First-principles data

G₀W₀@r²SCAN (with r²SCAN's spin-orbit coupling added) gives LiTaO2 [P63/mmc] a calculated G0W0+SOC direct band gap of 2.62 eV and a calculated minimum direct gap minus fundamental gap from G0W0 with spin-orbit coupling of 0.00 eV.
PBEsol predicts that a (20-21)-oriented Zn3Rh2Ca surface [#191] has a WF of 3.78 eV.
r2SCAN gives Zn8Ge6IrNbO24 [#2] a m*_e along the lightest axis of 0.32 m₀, a maximum directional electron effective mass of 0.46 m₀, an interband spacing to the next-higher band at the electron band edge of 0.69 eV, a minimum CB to CB+1 separation ΔE_min around the CBM of 0.59 eV, an absolute CBM offset between spin channels of 0.00 eV and a minimum eigenvalue of the hole effective-mass tensor of 4.04 m₀.
r2SCAN predicts that WLi2O4 [#62] has a calculated smallest direct band-gap energy E_g,dir of 5.47 eV.
HSE06 predicts that ScLaSrSiO6 [#146] has a calculated smallest direct band-gap energy E_g,dir of 5.90 eV.
r2SCAN predicts that Ti2Rb9O9 [#2] has a ΔE_f of -2.09 eV/atom.
r2SCAN predicts that WTaNiO6 [#102] has a shear modulus of elasticity of 100 GPa and a Young's modulus of 259 GPa.
HSE06 gives Y3KS5 [#63] a calculated smallest direct band-gap energy E_g,dir of 1.83 eV and a calculated SOC-corrected band gap of 1.83 eV.
HSE06 predicts that AlBeLuO4 [#62] has a calculated bandgap of 6.63 eV.
HSE06 predicts that Si2O3Se [#8] has a calculated bandgap of 5.05 eV.
r2SCAN predicts that a (100)-oriented Sn2CoCe surface [#11] has a r2SCAN-calculated energy of nondissociative adsorption of NH3 of -0.87 eV.
r²SCAN+U gives Ni6OF10 [P-1] a density ρ of 4.92 g/cm3 and an energy above the convex hull of competing phases of 50 meV/atom.
r2SCAN predicts that Co8Hf6Sc3 [#10] has a net magnetization of 0.38 Bohr magnetons per atom.
r²SCAN+rVV10 predicts that a neutral Se vacancy in MoSeS [P-3m1] (Se-rich) has an E_f of 2.70 eV.
r2SCAN gives the (3-1-24) surface of Ca3Ir2 [R-3] a WF of 2.93 eV.
r²SCAN+rVV10 gives Al2AgNaSe4 [#82] a ΔE_f of -0.95 eV/atom.
r2SCAN gives AlBiO3 [#148] a static k value of 7.3. Measurements on AlBiO3 (rhombohedral, R3c) find a static permittivity of 94.2 (ceramic, 298 K).
r2SCAN gives SnCa4Se2S3 [#63] a volume of 24.6 Å^3/atom.
HSE06 predicts that Hf9Y20N32 [#8] has a volume of 14.2 Å^3/atom.
r2SCAN predicts that Ga5Ni8Fe2Nb [#123] has a shear modulus of elasticity of 53 GPa and a Young's modulus of 144 GPa.
PBEsol predicts that Ti3MgLi2O8 [#212] has a density ρ of 3.52 g/cm3 and an energy above the convex hull of competing phases of 14 meV/atom.
r²SCAN+rVV10 gives In2Te2Se [#44] a volume of 33.8 Å^3/atom.
r2SCAN gives a (112)-oriented ScSmO3 surface [#62] (remark: 4f levels left out) an E_vac − E_VBM of 6.36 eV.
HSE06 predicts that kesterite-type ZnCu2GeS4 has a volume of 18.9 Å^3/atom.
r2SCAN predicts that Co2Te3O12 [#35] has a net magnetization of 0.00 Bohr magnetons per atom.
r2SCAN predicts that CuNi3Si8 [#221] has a volume of 13.4 Å^3/atom.
r²SCAN+rVV10 predicts that a (110)-oriented Sn3MnO8 surface [#65] has a surface formation energy of 1.61 J/m2.
HSE06 gives corundum-type Ti2O3 a calculated bandgap of 0.41 eV. As measured, it has a band gap of 0.1 eV.
r2SCAN gives Zn6Be21GeTe28 [R3] a volume of 24.4 Å^3/atom.
r²SCAN+rVV10 gives AlPS4 [#14] a ΔE_f of -0.66 eV/atom.
r2SCAN gives NbCu3O6 [#206] a shear modulus of elasticity of 68 GPa and a Young's modulus of 182 GPa.
r2SCAN predicts that a (130)-oriented ZrSc2Ge3 surface [#62] has a WF of 3.83 eV.